Simulation summary

AuTaBr6 (R-3) by mTASK => hole mass (harmonic mean over directions) 0.766 m_e
BaCu2O2 (I4_1/amd, no. 141) by WC => hole mass (harmonic mean over directions) 0.902 m_e
C8H18N2O4 (C2/m), at 1 GPa by HSE06+D3(BJ) (remark: doubtful) => hole mass (harmonic mean over directions) 3.310 m_e
Cs2TeCl4I2 (I4/m, no. 87) by r2SCAN => hole mass (harmonic mean over directions) 2.005 m_e, shear modulus (Hill average) 5.93 GPa, Young's modulus (Hill average) 15.19 GPa, elastic constant C11 19.97 GPa, elastic constant C12 7.08 GPa
Al3Ga3P2As4 (P3m1, no. 156) by mTASK => hole mass (harmonic mean over directions) 0.280 m_e
Ag2Cr2SnS6 (C2, no. 5) by PBEsol (remark: doubtful) => hole mass (harmonic mean over directions) 2.783 m_e
CuCd2GaS4 (I-42m, no. 121), under uniaxial strain of -1.5% in the [001] direction, other dimensions fixed by GLLB-SC => hole mass (harmonic mean over directions) 0.854 m_e
Sc3Ga2Al3P8 (Cmm2), -0.8% biaxial strain in the (001) plane by LDA (remark: doubtful) => hole mass (harmonic mean over directions) 1.173 m_e
KNaSr2Cl6 (R3), -2.4% biaxial strain in the (10-10) plane, other dimensions held by r2SCAN (remark: doubtful) => hole mass (harmonic mean over directions) 1.573 m_e
Hf2Ag2ZnF14 (C2/m, no. 12), under 7.5 GPa pressure by r2SCAN (remark: doubtful) => hole mass (harmonic mean over directions) 2.226 m_e
LiCu3ZrTe4 (P-43m, no. 215) by AM05 => hole mass (harmonic mean over directions) 0.428 m_e, shear modulus (Hill average) 13.29 GPa, Young's modulus (Hill average) 35.81 GPa, elastic constant C11 60.18 GPa, elastic constant C12 28.35 GPa
SiGeS4 (I-4), -3% biaxial strain in the (100) plane, other dimensions held by r2SCAN (remark: doubtful: two programs disagree under PBEsol) => hole mass (harmonic mean over directions) 1.050 m_e
C10H8N2S (P-1), at 4.5 GPa by LDA => hole mass (harmonic mean over directions) 2.631 m_e
Cu2MnHfS4 (I-42m, no. 121), -1% (010) biaxial strain by PBEsol => hole mass (harmonic mean over directions) 1.070 m_e, largest spin moment on one atom 3.921 μB, energy relative to the unstrained cell 1.207 meV/atom, mean in-plane stress, positive in tension -0.996 GPa
Ag2GeS2Te (Imm2, no. 44) by MS1 => hole mass (harmonic mean over directions) 0.161 m_e
In8P7Sb (P-4m2) by r2SCAN => hole mass (harmonic mean over directions) 0.142 m_e, shear modulus (Hill average) 32.38 GPa, Young's modulus (Hill average) 83.17 GPa, elastic constant C11 114.6 GPa, elastic constant C12 28.19 GPa
Pb3Sn2O7 (R-3c) by r2SCAN => hole mass (harmonic mean over directions) 3.178 m_e
calcium dicarbide (I4/mmm, no. 139) by AM05 => hole mass (harmonic mean over directions) 2.403 m_e
sulfurous anhydride (Aea2, no. 41) by GLLB-SC => hole mass (harmonic mean over directions) 2.369 m_e
MgCd2Te3 (C2, no. 5), shear strain of +3% between the [100] and [010] directions by optB88-vdW => hole mass (harmonic mean over directions) 0.387 m_e
GaNbO4 (C2/m), +1.5% uniaxial strain along [100], other dimensions held by LDA (remark: doubtful) => hole mass (harmonic mean over directions) 2.683 m_e
Ba4CaO5 (I4/m) by PBEsol => hole mass (harmonic mean over directions) 0.924 m_e, shear modulus (Hill average) 39.29 GPa, Young's modulus (Hill average) 100.8 GPa, elastic constant C11 134.2 GPa, elastic constant C12 53.77 GPa
AsOI (P-1, no. 2) by rVV10 => hole mass (harmonic mean over directions) 1.351 m_e
Au2ZnSiSe4 (Pmn2_1, no. 31), -2% uniaxial deformation along [001] by r2SCAN (remark: doubtful) => hole mass (harmonic mean over directions) 0.641 m_e